{"formula": "CdZn₃Se₄", "sg": "P4̄3m, cubic", "case": "missing Se atom", "xc": "DD-RSH-CAM", "E(2+/0) - E_VBM [eV]": 1.63, "E_CBM - E(2+/0) [eV]": 1.07}
{"formula": "Ba₂HfTiO₆", "sg": "P4mm, tetragonal", "case": "N at the O position, on the 1b lattice site at 0.5, 0.5, 0.96", "xc": "DD-RSH-CAM", "remark": "further charges may be stable", "E(3+/2+) - E_VBM [eV]": 1.95, "E_CBM - E(3+/2+) [eV]": 3.27, "E(2+/-) - E_VBM [eV]": 2.39, "E_CBM - E(2+/-) [eV]": 2.84}
{"formula": "CuGa2AsSe2", "sg": "I-4m2", "case": "Si on Ga's site", "xc": "r2SCAN with HSE06 band edges", "E(+/0) - E_VBM [eV]": 0.88, "E_CBM - E(+/0) [eV]": 0.01}
{"formula": "baddeleyite (ZrO₂)", "case": "La at the Zr position next to Hf at the Zr position", "xc": "PBE0", "remark": "the host may rearrange around Hf_Zr–La_Zr(+1)", "E(2+/+) - E_VBM [eV]": 0.66, "E(+/0) - E_VBM [eV]": 0.72}
{"formula": "wurtz-kesterite Ag₂CdSnS₄", "case": "missing Ag atom, Wyckoff position 2a (0.26, 0.33, 0.75)", "xc": "r2SCAN+rVV10 with HSE06 band edges", "E(0/-) - E_VBM [eV]": 0.10, "E_CBM - E(0/-) [eV]": 1.48}
{"formula": "C-type Y₂O₃", "case": "C at the O position", "xc": "HSE06 hybrid DFT", "remark": "further charges may be stable", "E(4+/3+) - E_VBM [eV]": 2.57, "E_CBM - E(4+/3+) [eV]": 3.08, "E(3+/2+) - E_VBM [eV]": 2.61, "E_CBM - E(3+/2+) [eV]": 3.04, "E(2+/0) - E_VBM [eV]": 3.08, "E_CBM - E(2+/0) [eV]": 2.57}
{"formula": "chalcopyrite CdGeP2", "sg": "I-42d", "case": "Sb on Ge's site", "xc": "r2SCAN with HSE06 band edges", "E(+/0) - E_VBM [eV]": 1.39, "E_CBM - E(+/0) [eV]": 0.28, "E(0/-) - E_VBM [eV]": 1.52, "E_CBM - E(0/-) [eV]": 0.15}
{"formula": "BeCN₂", "sg": "I4̄m2, tetragonal", "case": "interstitial N", "xc": "r2SCAN with HSE06 band edges", "E(+/0) - E_VBM [eV]": 1.07, "E_CBM - E(+/0) [eV]": 3.93, "E(0/-) - E_VBM [eV]": 1.87, "E_CBM - E(0/-) [eV]": 3.13, "E(2-/3-) - E_VBM [eV]": 4.36, "E_CBM - E(2-/3-) [eV]": 0.65}
{"formula": "CsMgH3", "sg": "R-3m", "case": "Li on Mg's site, site 6c at 0 0 0.38", "xc": "HSE06 hybrid DFT", "E(+/-) - E_VBM [eV]": 2.08, "E_CBM - E(+/-) [eV]": 1.60}
{"formula": "alpha-quartz SiO₂", "case": "Na in an interstitial position next to B at the Si position", "xc": "PBE0", "remark": "the host may rearrange around B_Si–Na_i(-2); some electrons of B_Si–Na_i(-2) may be the host's own", "E(0/2-) - E_VBM [eV]": 7.86}
{"formula": "Ba₂AgSi₃", "sg": "Fddd, orthorhombic", "case": "In at the Si position, site multiplicity 32, Wyckoff letter h, frac. coords 0.11 0.3 0.88", "xc": "r2SCAN with HSE06 band edges", "E(0/-) - E_VBM [eV]": 0.06, "E_CBM - E(0/-) [eV]": 0.11}
{"formula": "InGaZnO₄", "sg": "P2/m, monoclinic", "case": "missing Ga atom next to Si at the Ga position, atomically ordered alloy", "xc": "r2SCAN meta-GGA", "remark": "the host may rearrange around Si_Ga–v_Ga(+1); Si_Ga–v_Ga can rearrange into a lower defect", "E(+/2-) - E_VBM [eV]": 0.43}
{"formula": "Cd3(AsO4)2", "sg": "P21/c", "case": "interstitial Cd", "xc": "r2SCAN with HSE06 band edges", "remark": "further charges may be stable", "E(2+/+) - E_VBM [eV]": 3.35, "E_CBM - E(2+/+) [eV]": 0.15, "E_CBM - E(+/0) [eV]": 0.04}
{"formula": "BaZrF₆", "sg": "Cmme, orthorhombic", "case": "Zr on the Ba site", "xc": "r2SCAN with HSE06 band edges", "E(3+/2+) - E_VBM [eV]": 0.58, "E_CBM - E(3+/2+) [eV]": 8.13, "E(2+/+) - E_VBM [eV]": 6.46, "E_CBM - E(2+/+) [eV]": 2.25, "E(+/0) - E_VBM [eV]": 7.23, "E_CBM - E(+/0) [eV]": 1.49}
{"formula": "GaAl₃N₄", "sg": "Pm, monoclinic", "case": "N on the Ga site", "xc": "HSE06 hybrid DFT", "E(2+/+) - E_VBM [eV]": 1.16, "E_CBM - E(2+/+) [eV]": 3.77, "E(+/0) - E_VBM [eV]": 2.29, "E_CBM - E(+/0) [eV]": 2.64, "E(0/-) - E_VBM [eV]": 2.63, "E_CBM - E(0/-) [eV]": 2.30}
{"formula": "CrVO4-type InPO4", "sg": "Cmcm", "case": "S on O's site, site 8g at 0.24 0.47 0.25", "xc": "DD-RSH-CAM", "E(+/0) - E_VBM [eV]": 1.89, "E_CBM - E(+/0) [eV]": 4.73}
{"formula": "Hf₂RuPdBi₂", "sg": "I4̄2d, tetragonal", "case": "H in an interstitial position", "xc": "HSE06 hybrid DFT", "E(+/0) - E_VBM [eV]": 0.55, "E_CBM - E(+/0) [eV]": 0.00}
{"formula": "BaBiBS₄", "sg": "C2/m, monoclinic", "case": "Pb at the Bi position", "xc": "HSE06 hybrid DFT", "E(+/-) - E_VBM [eV]": 1.06, "E_CBM - E(+/-) [eV]": 1.73}
{"formula": "pseudobrookite-type Al₂TiO₅", "case": "Co at the Ti position", "xc": "r2SCAN with HSE06 band edges", "E(2+/+) - E_VBM [eV]": 0.34, "E_CBM - E(2+/+) [eV]": 4.41, "E(+/0) - E_VBM [eV]": 1.03, "E_CBM - E(+/0) [eV]": 3.72, "E(0/-) - E_VBM [eV]": 2.05, "E_CBM - E(0/-) [eV]": 2.70}
{"formula": "MgCdSe₂", "sg": "P3m1, trigonal", "case": "N at the Se position, 1b site (1/3, 2/3, 0.11)", "xc": "HSE06 hybrid DFT", "E(3+/2+) - E_VBM [eV]": 0.18, "E_CBM - E(3+/2+) [eV]": 2.18, "E(0/-) - E_VBM [eV]": 0.48, "E_CBM - E(0/-) [eV]": 1.88}
{"formula": "strontianite (SrCO₃)", "case": "interstitial O", "xc": "r2SCAN with HSE06 band edges", "E(+/0) - E_VBM [eV]": 0.81, "E_CBM - E(+/0) [eV]": 5.63, "E(0/-) - E_VBM [eV]": 2.77, "E_CBM - E(0/-) [eV]": 3.67, "E(-/2-) - E_VBM [eV]": 3.73, "E_CBM - E(-/2-) [eV]": 2.71}
{"formula": "wurtzite AlAs", "sg": "P6₃mc, hexagonal", "case": "interstitial Al", "xc": "r2SCAN with HSE06 band edges", "remark": "further charges may be stable", "E(2+/+) - E_VBM [eV]": 0.60, "E_CBM - E(2+/+) [eV]": 1.79, "E(+/0) - E_VBM [eV]": 2.35, "E_CBM - E(+/0) [eV]": 0.04}
{"formula": "MgZn₃S₄", "sg": "I4̄2m, tetragonal", "case": "interstitial S", "xc": "HSE06 hybrid DFT", "E(2+/+) - E_VBM [eV]": 0.42, "E_CBM - E(2+/+) [eV]": 3.19, "E(+/0) - E_VBM [eV]": 0.46, "E_CBM - E(+/0) [eV]": 3.16, "E(0/2-) - E_VBM [eV]": 3.38, "E_CBM - E(0/2-) [eV]": 0.24}
{"formula": "Pb(OH)Cl", "sg": "C2/m, monoclinic", "case": "C at the O position", "xc": "HSE06 hybrid DFT", "remark": "further charges may be stable", "E(+/0) - E_VBM [eV]": 2.17, "E_CBM - E(+/0) [eV]": 1.61, "E(0/2-) - E_VBM [eV]": 2.49, "E_CBM - E(0/2-) [eV]": 1.29}
{"formula": "CuPt₂S₄", "sg": "P2/m, monoclinic", "case": "N at the S position, Wyckoff position 4o (0.28, 0.27, 0.23)", "xc": "r2SCAN with HSE06 band edges", "E(0/-) - E_VBM [eV]": 0.03, "E_CBM - E(0/-) [eV]": 0.87}
{"formula": "wurtzite GaN", "sg": "P6₃mc, hexagonal", "case": "Li in an interstitial position next to Mn at the Ga position", "xc": "HSE06 hybrid DFT", "E(2+/+) - E_VBM [eV]": 0.46, "E_CBM - E(2+/+) [eV]": 2.74, "E(+/0) - E_VBM [eV]": 1.09, "E_CBM - E(+/0) [eV]": 2.10}
{"formula": "AgIn₂SbTe₂", "sg": "Cmc2₁, orthorhombic", "case": "O at the Sb position", "xc": "r2SCAN+rVV10 with HSE06 band edges", "remark": "further charges may be stable", "E(+/-) - E_VBM [eV]": 0.18, "E_CBM - E(+/-) [eV]": 0.29}
{"formula": "MgZnS₂", "sg": "Pmc2₁, orthorhombic", "case": "Fe at the Mg position", "xc": "r2SCAN with HSE06 band edges", "E(+/0) - E_VBM [eV]": 1.44, "E_CBM - E(+/0) [eV]": 2.44, "E(0/-) - E_VBM [eV]": 3.48, "E_CBM - E(0/-) [eV]": 0.40}
{"formula": "Cd₂B₂O₅", "sg": "P1̄, triclinic", "case": "missing O atom, atomic position 2i: 0.27, 0.7, 0.06", "xc": "DD-RSH-CAM", "remark": "further charges may be stable", "E(2+/0) - E_VBM [eV]": 4.10, "E_CBM - E(2+/0) [eV]": 2.16}
{"formula": "Ag2HgSnTe3S", "sg": "Cm", "case": "La on Hg's site", "xc": "HSE06 hybrid DFT", "E(+/0) - E_VBM [eV]": 0.55, "E_CBM - E(+/0) [eV]": 0.00}
{"formula": "rhombohedral AgBiSe2", "sg": "R-3m", "case": "Bi on Ag's site", "xc": "HSE06 hybrid DFT", "remark": "further charges may be stable", "E(2+/+) - E_VBM [eV]": 0.72, "E_CBM - E(2+/+) [eV]": 0.00, "E(+/0) - E_VBM [eV]": 0.72, "E_CBM - E(+/0) [eV]": 0.00}
{"formula": "HfSnS₃", "sg": "Pnma, orthorhombic", "case": "Nb at the Hf position", "xc": "DD-RSH-CAM", "E(+/0) - E_VBM [eV]": 0.79, "E_CBM - E(+/0) [eV]": 1.03, "E(0/-) - E_VBM [eV]": 1.20, "E_CBM - E(0/-) [eV]": 0.62, "E(-/2-) - E_VBM [eV]": 1.71, "E_CBM - E(-/2-) [eV]": 0.11}